First-principles data

rhombohedral InZnAsSe [R3m, No. 160]; r2SCAN+rVV10; formation energy from the elements: -0.55 eV/atom
triclinic BaMn₂P₄O₁₄ [P1̄, No. 2]; r2SCAN+U; formation energy from the elements: -2.56 eV/atom
CdGeAsP [Cc]; r2SCAN; formation energy from the elements: -0.16 eV/atom
cubic SnTiF₆ [Fm3̄m, No. 225]; r2SCAN; formation energy from the elements: -3.16 eV/atom
safflorite (cobalt diarsenide) [Pnnm, No. 58]; r2SCAN; formation energy from the elements: -0.26 eV/atom [observed: formation enthalpy = -22 kcal/mol (marcasite, 298 K)]
CdCl2-type NiI2 [R-3m]; r2SCAN+U+rVV10; formation energy from the elements: -0.28 eV/atom [observed: formation enthalpy = -0.324 eV/atom (298 K)]
monoclinic Ag₂Y₂SeS₃ [Cm, No. 8]; r2SCAN; formation energy from the elements: -1.53 eV/atom
trigonal MnLaSbO₆ [P312, No. 149]; r2SCAN+U; formation energy from the elements: -2.44 eV/atom
hexagonal CsNiCl₃ (cesium nickel trichloride) [P6₃/mmc, No. 194]; r2SCAN+U+rVV10; formation energy from the elements: -1.61 eV/atom
chalcopyrite NaPN₂; r2SCAN; formation energy from the elements: -0.80 eV/atom
monoclinic GeTeSe [P2₁/m, No. 11]; r2SCAN+rVV10; formation energy from the elements: -0.10 eV/atom
monoclinic AgGeSiP₃ [Cm, No. 8]; r2SCAN; formation energy from the elements: -0.08 eV/atom
Zn2SnGeP4 [I-4]; r2SCAN; formation energy from the elements: -0.28 eV/atom
monoclinic Pb₃(AsO₄)₂ (trilead diarsenate) [P2₁/c, No. 14]; r2SCAN; formation energy from the elements: -1.45 eV/atom [observed: formation enthalpy = -1780.2 kJ/mol (298 K)]
cubic W₇Ti [Im3̄m, No. 229]; r2SCAN; formation energy from the elements: -0.06 eV/atom
Li4UO5 [I4/m]; r2SCAN; formation energy from the elements: -2.71 eV/atom [observed: formation enthalpy = -2639.4 kJ/mol (298.15 K, solution calorimetry)]